| Compound | Case | Theory | Remark | Result |
|---|---|---|---|---|
| non-crystalline SiBCN with 8 atom % H (represented by Si28B24N54C8H10) | one NO molecule, at one cell's bottleneck, in a ring of 8 Si, 3 B and 11 N atoms, centred 1.95 Å from the nearest atom of the undisturbed glass, closest contact O to H 2.00 Å | rev-vdW-DF2 on r2SCAN+rVV10 geometries | not checked against measurements; the glass is a bond-switching model; the search can miss sites where the gas takes an electron or reacts; for the intact gas, which may also react with the glass; counted from a lower form of the glass | barrier to diffusion (highest point of the easiest path through the glass, relative to the lowest site) 1.30 eV |
| vitreous GeS2 | one CO2 molecule | rev-vdW-DF2 on r2SCAN+rVV10 geometries | not checked against measurements; a learned potential made the glass; in some cells a structure isn't fully relaxed, or the barrier is only a lower bound for its path | barrier to diffusion (highest point of the easiest path through the glass, relative to the lowest site, median over 5 cells) 0.74 eV |
| vitreous InGaZnO4 | one Kr atom, at one cell's bottleneck, in a ring of 3 Ga, 2 In, 1 Zn and 6 O atoms, centred 0.95 Å from the nearest atom of the undisturbed glass, closest contact Kr to Zn 2.45 Å | PBE0-D3(BJ) on r2SCAN+rVV10 geometries | not checked against measurements; a learned potential made the glass; bonds of the glass change; one of the path's saddles is unconfirmed, so the barrier may be too low; a lower path may be missing; the energy may include a settling of the glass | barrier to diffusion (highest point of the easiest path through the glass, relative to the lowest site) 2.54 eV |